DFT results

With transition-state theory on optB88-vdW//r²SCAN+rVV10, we obtain for the reaction Mo(CO)6 → Mo(CO)5* + CO* at a full inhibitor layer of butanethiol (bound by BuSH → C4H9S* + ½ H2; 5.9 per nm²) on Mo (110), bare (surface cell area 1.54 nm², p = 10 Pa) (remark: not checked against measurements; a higher saddle may lie on the way; from a constrained structure, not a true saddle; other bonds change too; the inhibitors move aside, over an unknown barrier; the top may be a constrained point on the way into the layer; with estimated vibrations) a log10 of the net rate per site in s⁻¹, ignoring competing reactions (150 °C) of -25.4, a log10 of the net rate per site in s⁻¹, ignoring competing reactions (250 °C) of -21.0 and a log10 of the net rate per site in s⁻¹, ignoring competing reactions (350 °C) of -17.9.
Calculations on diffusion of interstitial Cl in purple plague in Fm-3m, no. 225 (highest saddle point for 3D diffusion, Cl coordinated by 3 Al and 2 Au, host Al displaced from lattice sites) with DFT (r2SCAN) yield a shortest Cl-Al distance of 2.26 Å, a shortest Cl-Au distance of 2.56 Å and a distance of Cl from the nearest ideal Al site (a vacated one) of 1.47 Å.
Calculations on C(O) in monoclinic zirconia (charge +1, spin 1/2, on the O site with 3 Zr at a mean 2.09 Å, about C1 symmetry, nucleus: O with 4 Zr at 2.12 to 2.30 Å, 2.6 Å from the atom with the most spin) with r²SCAN on HSE06 geometries (remark: this charge is never the stable one; the sign means little, as η is near 1) yield a quadrupole coupling eQVzz/h of ¹⁷O of 1.01 MHz.
Calculations on gaseous ZrCpCl2 (name: dichloro(cyclopentadienyl)zirconium) with ωB97M-V//ωB97X-D3(BJ) yield a Zr 4d share of the orbital emptied by vertical ionization of 76 %, a Zr 5s share of the orbital emptied by vertical ionization of 15 %, a C 2p share of the orbital emptied by vertical ionization of 4 % and a root-mean-square radius of the orbital emptied by vertical ionization of 1.6 Å.
With r²SCAN+rVV10, we obtain for layered hexagonal Al0.75Sc0.25N, held flat, with Zr substituted on 12.5% of cation sites and 4.17% of cation sites left vacant for charge compensation (unstressed, disorder represented by a single Al28Sc12Zr6N48 quasirandom cell) (remark: not checked against measurements) an energy relative to the wurtzite phase of 70.0 meV per formula unit.
Calculations on an O atom (bonded to C, and to Ti of the surface; O-C 1.17 Å, O-surface Ti 2.46 Å; one of 3 alike) of intact adsorbed Mo(CO)6 on clean TiN(100) (surface coverage 0.86 nm⁻²) with r²SCAN on r²SCAN+rVV10 geometries yield a Bader charge of O (ground state) of -1.23 e, a Bader charge of O (with the core hole, counting its charge) of -0.79 e, an adsorbate's gain of Bader electrons with the core hole (which overstates the charge transfer) of 0.82 and a range of the initial-state O 1s shifts over the like atoms (highest less lowest) of 0.15 eV.
With DFT (r2SCAN), we obtain for an H atom (of a hydroxyl; nearest O at 0.977 and 1.91 Å; its O has In at 2.27 Å (which has 6 O), In at 2.30 Å (5 O), In at 2.32 Å (6 O)) at interstitial H (charge -1; as a hydroxyl; nearest metals In at 2.3 Å, In at 2.4 Å, In at 2.4 Å, In at 2.8 Å and In at 2.9 Å) in a-InGaZnO (In:Ga:Zn = 3:1:2) (remark: such values missed their lab check, which had only other elements; a learned potential made the glass; it may ionize in a larger cell; metals trap two of the electrons, and in HSE06 such forms are almost never as stable as charge +1) a quadrupole coupling C_Q of ²H of 0.257 MHz and a field-gradient asymmetry η of 0.07.
With TASK on r²SCAN+rVV10 geometries, we obtain for a shorted TiN/BaTiO3/TiN ferroelectric capacitor (tetragonal P4mm film, all layers (001)-oriented) (16 cation planes thick, ending in TiO2 below and BaO above, rock-salt TiN strained to fit the film, abrupt single-domain model, polarized toward the top interface) (remark: the same calculation in HSE06 missed its lab check; the electrode is strained by up to 6.1%; carriers spilled into the film in r2SCAN+rVV10, so barriers and fields reflect a pinned band edge, not the interface) an electron barrier (interface that the polarization points away from) of 0.01 eV, an electron barrier (interface that the polarization points toward) of -0.19 eV, a hole barrier (interface that the polarization points away from) of 2.61 eV and a hole barrier (interface that the polarization points toward) of 2.81 eV.